Relaxed structures from a DFT study of these cases:
- a 2-atom Pd cluster on bare RuO2(110)
- a single Pd adatom on bare RuO2(110)
- a 3-atom Pd cluster on bare RuO2(110)
- a 4-atom Pd cluster on bare RuO2(110)
- a 5-atom Pd cluster on bare RuO2(110)
- a 6-atom Pd cluster on bare RuO2(110)

They can include metastable forms and reference structures, such as a clean host or a free molecule. Learned potentials proposed many of the starting structures, and made any amorphous part.

A slab (O72Pd6Ru36, net moment 7.6 μB), relaxed in r2SCAN+rVV10 with the first 36 atoms held:
114
Lattice="11.253 0 0 -4.1649 10.4539 0 0 0 27.3" pbc="T T F"
O 0 0 2
O 8.684 1.742 2
O 6.114 3.484 2
O 3.544 5.227 2
O 0.975 6.969 2
O -1.595 8.711 2
O 2.367 0.725 3.229
Ru 4.342 0.871 3.229
Ru 9.968 0.871 3.229
O 6.316 1.017 3.229
O -0.202 2.467 3.229
Ru 1.772 2.613 3.229
Ru 7.399 2.613 3.229
O 3.747 2.759 3.229
O 8.481 4.21 3.229
Ru -0.797 4.356 3.229
Ru 4.829 4.356 3.229
O 1.177 4.502 3.229
O 5.912 5.952 3.229
Ru 2.259 6.098 3.229
Ru 7.886 6.098 3.229
O -1.393 6.244 3.229
O 3.342 7.694 3.229
Ru -0.31 7.84 3.229
Ru 5.316 7.84 3.229
O 7.291 7.986 3.229
O 0.772 9.437 3.229
Ru -2.88 9.582 3.229
Ru 2.747 9.582 3.229
O 4.721 9.728 3.229
O 0 0 4.457
O 8.684 1.742 4.457
O 6.114 3.484 4.457
O 3.544 5.227 4.457
O 0.975 6.969 4.457
O -1.595 8.711 4.457
O 4.343 0.87 5.103
O 1.782 2.607 5.104
O -0.797 4.356 5.101
O 7.877 6.104 5.104
O 5.315 7.841 5.103
O 2.747 9.582 5.104
Ru 5.627 0 6.332
Ru 3.051 1.746 6.345
Ru 0.496 3.479 6.335
Ru 9.163 5.232 6.335
Ru 6.607 6.965 6.345
Ru 4.031 8.711 6.332
O 1.973 0.148 6.375
O 6.705 1.597 6.376
Ru 8.683 1.741 6.399
O -0.594 1.885 6.374
O 4.137 3.339 6.376
Ru 6.111 3.485 6.414
O 8.085 3.63 6.374
O 1.573 5.081 6.375
Ru 3.547 5.226 6.414
O 5.522 5.372 6.375
O -1.001 6.826 6.374
Ru 0.976 6.971 6.399
O 2.953 7.114 6.376
O 7.685 8.563 6.375
Ru -1.597 8.714 6.414
O 0.377 8.861 6.376
O 5.117 10.304 6.376
Ru -4.163 10.451 6.414
O -0.797 4.356 7.53
O 4.341 0.872 7.58
O 1.797 2.597 7.6
O 7.861 6.114 7.6
O 5.317 7.84 7.58
O 2.747 9.583 7.588
O 8.643 1.682 8.315
O 6.08 3.467 8.345
O 3.579 5.245 8.345
O 1.015 7.029 8.315
O -1.591 8.75 8.345
O 7.085 10.415 8.345
Ru 4.335 0.876 9.433
O -0.222 2.472 9.374
O 8.493 4.193 9.374
Ru -0.797 4.356 9.433
O 1.165 4.518 9.374
O -1.373 6.239 9.374
Ru 5.324 7.835 9.433
Ru 2.747 9.582 9.446
Ru 9.959 0.866 9.582
Ru 1.749 2.629 9.562
Ru 7.397 2.602 9.582
Ru 4.829 4.356 9.639
Ru 2.261 6.109 9.582
Ru 7.91 6.082 9.562
Ru -0.301 7.846 9.582
Ru -2.88 9.582 9.639
O 2.383 0.737 9.672
O 6.299 1 9.657
O 3.742 2.74 9.672
O 5.917 5.971 9.672
O 3.36 7.711 9.657
O 7.275 7.974 9.672
O 0.781 9.459 9.657
O 4.712 9.706 9.657
O 0.031 0.123 10.816
O 8.721 1.797 10.801
O 6.218 3.559 10.816
O 3.441 5.153 10.816
O 0.937 6.913 10.801
O -1.626 8.588 10.816
Pd 9.754 3.32 11.819
Pd -0.096 5.391 11.82
Pd 0.621 1.844 11.863
Pd 2.06 3.968 11.863
Pd 7.598 4.743 11.863
Pd -2.215 6.867 11.863

A slab (O72Pd6Ru36, net moment 4.1 μB), relaxed in RPBE with the first 36 atoms held:
114
Lattice="11.253 0 0 -4.1649 10.4539 0 0 0 27.3" pbc="T T F"
O 0 0 2
O 8.684 1.742 2
O 6.114 3.484 2
O 3.544 5.227 2
O 0.975 6.969 2
O -1.595 8.711 2
O 2.367 0.725 3.229
Ru 4.342 0.871 3.229
Ru 9.968 0.871 3.229
O 6.316 1.017 3.229
O -0.202 2.467 3.229
Ru 1.772 2.613 3.229
Ru 7.399 2.613 3.229
O 3.747 2.759 3.229
O 8.481 4.21 3.229
Ru -0.797 4.356 3.229
Ru 4.829 4.356 3.229
O 1.177 4.502 3.229
O 5.912 5.952 3.229
Ru 2.259 6.098 3.229
Ru 7.886 6.098 3.229
O -1.393 6.244 3.229
O 3.342 7.694 3.229
Ru -0.31 7.84 3.229
Ru 5.316 7.84 3.229
O 7.291 7.986 3.229
O 0.772 9.437 3.229
Ru -2.88 9.582 3.229
Ru 2.747 9.582 3.229
O 4.721 9.728 3.229
O 0 0 4.457
O 8.684 1.742 4.457
O 6.114 3.484 4.457
O 3.544 5.227 4.457
O 0.975 6.969 4.457
O -1.595 8.711 4.457
O 2.747 9.582 5.146
O 4.34 0.872 5.152
O 1.781 2.607 5.156
O -0.797 4.356 5.152
O 7.877 6.104 5.156
O 5.318 7.839 5.152
Ru 5.626 0 6.392
O 6.708 1.603 6.429
Ru 3.051 1.746 6.417
Ru 8.684 1.743 6.435
O -0.593 1.882 6.433
Ru 0.498 3.478 6.405
O 8.082 3.63 6.433
O 1.577 5.081 6.433
Ru 9.161 5.234 6.405
O -1.002 6.83 6.433
Ru 0.974 6.968 6.435
Ru 6.607 6.965 6.417
O 2.951 7.108 6.429
Ru 4.032 8.711 6.392
O 0.373 8.857 6.429
O 5.121 10.309 6.429
O 1.969 0.139 6.458
O 4.143 3.346 6.458
Ru 6.113 3.483 6.482
Ru 3.546 5.228 6.482
O 5.515 5.365 6.458
O 7.69 8.572 6.458
Ru -1.594 8.713 6.482
Ru 7.088 10.452 6.482
O -0.797 4.356 7.632
O 4.344 0.87 7.665
O 1.79 2.601 7.698
O 7.868 6.11 7.698
O 5.314 7.842 7.665
O 2.747 9.582 7.667
O 8.666 1.716 8.366
O 0.992 6.995 8.366
O 6.098 3.478 8.465
O 3.56 5.234 8.465
O -1.595 8.728 8.465
O 7.088 10.436 8.465
Ru 4.354 0.862 9.559
O -0.215 2.488 9.594
O 8.505 4.205 9.594
Ru -0.797 4.356 9.556
O 1.153 4.506 9.594
O -1.38 6.223 9.594
Ru 5.303 7.849 9.559
Ru 2.747 9.582 9.558
Ru 9.91 0.918 9.734
Ru 1.76 2.621 9.704
Ru 7.464 2.576 9.734
Ru 2.194 6.135 9.734
Ru 7.898 6.09 9.704
Ru -0.252 7.793 9.734
O 2.407 0.735 9.775
O 6.317 0.997 9.771
O 3.752 2.719 9.775
Ru 4.829 4.356 9.764
O 5.906 5.993 9.775
O 3.341 7.714 9.771
O 7.251 7.976 9.775
O 0.791 9.444 9.771
Ru -2.88 9.582 9.764
O 4.703 9.721 9.771
O 0.03 0.151 10.931
O 6.243 3.568 10.931
O 3.415 5.143 10.931
O -1.625 8.56 10.931
O 8.727 1.806 11.094
O 0.931 6.905 11.094
Pd 0.665 1.789 12.147
Pd 2.128 3.946 12.148
Pd 7.53 4.764 12.148
Pd -2.26 6.922 12.147
Pd 9.742 3.303 12.184
Pd -0.084 5.408 12.184

A slab (O72Pd6Ru36, net moment 6.1 μB), relaxed in r2SCAN+rVV10 with the first 36 atoms held:
114
Lattice="11.253 0 0 -4.1649 10.4539 0 0 0 27.3" pbc="T T F"
O 0 0 2
O 8.684 1.742 2
O 6.114 3.484 2
O 3.544 5.227 2
O 0.975 6.969 2
O -1.595 8.711 2
O 2.367 0.725 3.229
Ru 4.342 0.871 3.229
Ru 9.968 0.871 3.229
O 6.316 1.017 3.229
O -0.202 2.467 3.229
Ru 1.772 2.613 3.229
Ru 7.399 2.613 3.229
O 3.747 2.759 3.229
O 8.481 4.21 3.229
Ru -0.797 4.356 3.229
Ru 4.829 4.356 3.229
O 1.177 4.502 3.229
O 5.912 5.952 3.229
Ru 2.259 6.098 3.229
Ru 7.886 6.098 3.229
O -1.393 6.244 3.229
O 3.342 7.694 3.229
Ru -0.31 7.84 3.229
Ru 5.316 7.84 3.229
O 7.291 7.986 3.229
O 0.772 9.437 3.229
Ru -2.88 9.582 3.229
Ru 2.747 9.582 3.229
O 4.721 9.728 3.229
O 0 0 4.457
O 8.684 1.742 4.457
O 6.114 3.484 4.457
O 3.544 5.227 4.457
O 0.975 6.969 4.457
O -1.595 8.711 4.457
O 4.332 0.863 5.106
O 1.765 2.606 5.101
O -0.804 4.347 5.103
O 7.886 6.089 5.101
O 5.316 7.829 5.1
O 2.74 9.58 5.106
Ru 5.618 0 6.346
Ru 3.058 1.73 6.339
Ru 0.482 3.478 6.327
Ru 9.168 5.22 6.334
Ru 6.596 6.966 6.328
Ru 4.03 8.704 6.331
O 1.972 0.138 6.385
O 6.703 1.594 6.382
Ru 8.681 1.733 6.416
O -0.596 1.88 6.385
O 4.135 3.328 6.36
Ru 6.104 3.482 6.421
O 8.081 3.625 6.401
O 1.568 5.069 6.363
Ru 3.543 5.216 6.398
O 5.515 5.372 6.377
O -1.005 6.817 6.372
Ru 0.973 6.96 6.408
O 2.947 7.108 6.38
O 7.677 8.559 6.362
Ru -1.604 8.704 6.417
O 0.376 8.85 6.397
O 5.113 10.302 6.368
Ru 7.086 10.445 6.409
O 4.316 0.891 7.596
O 1.77 2.61 7.57
O -0.798 4.352 7.585
O 7.888 6.102 7.574
O 5.344 7.851 7.573
O 2.769 9.591 7.551
O 8.708 1.722 8.339
O 3.534 5.172 8.313
O 0.932 6.883 8.328
O -1.667 8.681 8.343
O 7.08 10.42 8.347
O 6.063 3.49 8.355
O 6.305 0.993 9.416
Ru 1.748 2.588 9.419
Ru -0.808 4.331 9.442
Ru 7.873 6.076 9.426
O 3.32 7.674 9.375
O 0.76 9.411 9.354
Ru 4.338 0.845 9.54
Ru 5.294 7.805 9.485
Ru 2.716 9.56 9.459
O 2.349 0.735 9.624
O -0.211 2.456 9.643
Ru 7.375 2.595 9.557
O 8.472 4.199 9.617
O 5.921 5.926 9.605
Ru 2.279 6.057 9.589
Ru -0.323 7.814 9.553
O 4.701 9.668 9.613
Ru 9.969 0.819 9.657
O 3.685 2.745 9.694
Ru 4.777 4.362 9.665
O 1.165 4.457 9.687
O -1.413 6.21 9.662
O 7.261 7.939 9.719
Ru -2.908 9.575 9.68
O 8.648 1.642 10.796
O 6.026 3.38 10.81
O 1.053 7.012 10.767
O -1.539 8.806 10.814
O 7.068 10.43 10.819
O 3.621 5.44 10.915
Pd 4.293 7.196 11.829
Pd 1.975 8.521 11.808
Pd 7.513 0.312 11.883
Pd 5.393 1.745 11.929
Pd -0.199 9.982 11.868
Pd 1.575 10.326 13.712

A slab (O72Pd6Ru36, net moment 4 μB), relaxed in RPBE with the first 36 atoms held:
114
Lattice="11.253 0 0 -4.1649 10.4539 0 0 0 27.3" pbc="T T F"
O 0 0 2
O 8.684 1.742 2
O 6.114 3.484 2
O 3.544 5.227 2
O 0.975 6.969 2
O -1.595 8.711 2
O 2.367 0.725 3.229
Ru 4.342 0.871 3.229
Ru 9.968 0.871 3.229
O 6.316 1.017 3.229
O -0.202 2.467 3.229
Ru 1.772 2.613 3.229
Ru 7.399 2.613 3.229
O 3.747 2.759 3.229
O 8.481 4.21 3.229
Ru -0.797 4.356 3.229
Ru 4.829 4.356 3.229
O 1.177 4.502 3.229
O 5.912 5.952 3.229
Ru 2.259 6.098 3.229
Ru 7.886 6.098 3.229
O -1.393 6.244 3.229
O 3.342 7.694 3.229
Ru -0.31 7.84 3.229
Ru 5.316 7.84 3.229
O 7.291 7.986 3.229
O 0.772 9.437 3.229
Ru -2.88 9.582 3.229
Ru 2.747 9.582 3.229
O 4.721 9.728 3.229
O 0 0 4.457
O 8.684 1.742 4.457
O 6.114 3.484 4.457
O 3.544 5.227 4.457
O 0.975 6.969 4.457
O -1.595 8.711 4.457
O 1.768 2.611 5.15
O -0.804 4.349 5.147
O 7.884 6.087 5.149
O 5.312 7.82 5.148
O 4.33 0.864 5.155
O 2.739 9.574 5.153
Ru 5.616 -0.001 6.408
O 6.706 1.595 6.431
Ru 3.058 1.735 6.408
Ru 8.682 1.73 6.449
O -0.598 1.875 6.442
O 4.144 3.334 6.435
Ru 0.482 3.483 6.393
O 1.572 5.079 6.43
Ru 9.169 5.22 6.397
O -1.002 6.824 6.426
Ru 6.596 6.965 6.399
O 7.679 8.567 6.425
Ru 4.033 8.698 6.396
O 5.116 10.302 6.419
O 1.965 0.137 6.451
Ru 6.111 3.476 6.492
O 8.08 3.618 6.456
Ru 3.545 5.216 6.464
O 5.516 5.359 6.456
Ru 0.97 6.963 6.473
O 2.94 7.103 6.453
Ru -1.605 8.708 6.46
O 0.371 8.848 6.455
Ru 7.084 10.448 6.48
O 2.764 9.593 7.639
O 4.326 0.894 7.692
O 1.767 2.612 7.657
O -0.796 4.361 7.675
O 7.89 6.098 7.662
O 5.343 7.848 7.665
O 8.685 1.706 8.396
O 3.534 5.173 8.423
O 0.924 6.899 8.433
O -1.656 8.681 8.417
O 7.062 10.419 8.447
O 6.08 3.455 8.472
Ru 1.736 2.591 9.547
O 3.327 7.668 9.512
O 0.755 9.424 9.515
O 6.307 0.964 9.632
Ru -0.814 4.342 9.575
Ru 7.879 6.061 9.556
Ru 5.29 7.798 9.634
Ru 2.72 9.546 9.57
O 2.347 0.738 9.709
Ru 4.331 0.847 9.679
O -0.228 2.473 9.736
Ru 7.421 2.548 9.731
O 8.48 4.183 9.734
O 5.931 5.924 9.709
Ru 2.268 6.067 9.721
Ru -0.34 7.839 9.71
O 4.681 9.66 9.745
Ru 9.9 0.859 9.785
O 3.672 2.738 9.807
Ru 4.795 4.346 9.788
O 1.161 4.463 9.798
O -1.417 6.222 9.796
O 7.261 7.921 9.813
Ru -2.9 9.555 9.77
O 7.051 10.439 10.835
O 6.048 3.336 10.947
O 1.06 7.089 10.912
O -1.503 8.844 11.013
O 8.64 1.631 11.105
O 3.62 5.414 11.052
Pd 1.987 8.588 12.047
Pd 4.317 7.141 12.064
Pd -0.251 10.064 12.13
Pd 5.388 1.806 12.214
Pd 7.556 0.363 12.326
Pd 1.496 10.366 14.085
